Within r2SCAN with a full core hole, an O atom (neighbours Ga at 1.82 Å (which has 4 O), Zn at 1.93 Å (4 O), In at 2.18 Å (6 O), Zn at 2.37 Å (5 O)) in amorphous In-Ga-Zn-O (In:Ga:Zn = 1:2:1) (pristine structure from quench run 3, 1 eV line broadening, absolute energy scale set by the measured peak of ZnO) (remark: such values missed their lab check; a learned potential made the glass) is found to have an O K-edge absorption onset at a cross section of 0.25 Mb of 532.23 eV, a normalized first moment of the O K-edge XAS spectrum over 528–548 eV of 538.64 eV, an O K-edge XANES peak energy (peak 1 of 4) of 533.6 eV, an O K-edge XAS peak position (peak 2 of 4) of 535.5 eV, an energy position of peak 3 of 4 in the O K-edge absorption spectrum of 537.8 eV and an O K-edge XANES peak energy (peak 4 of 4) of 545.5 eV.
TiO<sub>2</sub>:Mg,H (rutile, 1 Mg_Ti + 2 H_i in 16 f.u.) (lowest-energy config. found, stress σ = 0, s.g. P1) was studied in PBEsol (remark: not checked against measurements; the rutile cell can't hold a distortion that may lower it), where its lowest optical phonon frequency at q = 0 (50-atom cell, no non-analytic correction) equals 32 cm-1 and its highest optical phonon frequency at q = 0 (50-atom cell, no non-analytical correction) equals 3254 cm-1.